First-principles data

Compound, Symmetry, Functional, Remark, Result
Si(SO4)2, "C2/m, monoclinic", r²SCAN+rVV10, -, energy spacing of the two uppermost valence bands 0.03 eV
TiPt5, Cmmm, r2SCAN, -, Ti 3d orbital occupancy per atom 2.7; DOS-weighted average of E − EF over occupied Ti 3d states -3.20 eV; Pt 5d orbital occupancy per atom 8.9; DOS-weighted average of E − EF over occupied Pt 5d states -3.69 eV
Ba4LaIn5, "P4/mmm, tetragonal", r2SCAN, -, density of states at the Fermi level 0.57 per eV per atom
KCaNpBr6, "P-31c, trigonal", HSE06, -, computed min. direct gap 3.85 eV
IrPdSn4, "P4/mmm, tetragonal", r2SCAN, -, real dielectric function ε1(633 nm) 1.7; imaginary part of the relative permittivity at 633 nm 22
Cs2PtAs, "Amm2, orthorhombic", r²SCAN+rVV10, -, As 4p orbital occupancy per atom 4.1; DOS-weighted average of E − EF over occupied As 4p states -2.47 eV
TiGeSe, "P4/nmm, tetragonal", r2SCAN, -, electric field gradient Vzz at Ti -2.46 ×10²¹ V/m²; titanium electric field gradient (EFG) asymmetry parameter 0.00; abs(CQ) for Ti 14.7 MHz; highest NQR transition frequency for Ti 3.15 MHz; electric field gradient Vzz at Ge -11.2 ×10²¹ V/m²; germanium electric field gradient (EFG) asymmetry parameter 0.00
Fe5Ni4Cu, "P-1, triclinic", r2SCAN, -, net magnetic moment μ 1.7 Bohr magnetons per atom
CmBr3·6H2O, "P2/c, monoclinic", r²SCAN+rVV10, -, mean net Bader charge per curium atom 2.23 e; average QTAIM charge of O -1.24 e; average QTAIM charge of H 0.61 e; average QTAIM charge of Br -0.70 e
Rh4GaGe3, R3, r2SCAN, "metallic, and in good metals electrons carry most of the heat", K/G 2.46; longitudinal acoustic velocity 4.70 km s⁻¹; transverse wave speed cT 2.41 km s⁻¹; average sound speed v_avg 2.70 km s⁻¹; Debye temperature (ΘD) 331 K; theoretical minimum κL 0.90 W/(m K)
Ca8Rh2Zn, "Cm, monoclinic", r2SCAN, -, (ρλ)_max (worst transport axis) 34.8 ×10⁻¹⁶ Ω m²
Ta3WMo, "C2/m, monoclinic", r2SCAN, -, density of states at the Fermi level 0.76 per eV per atom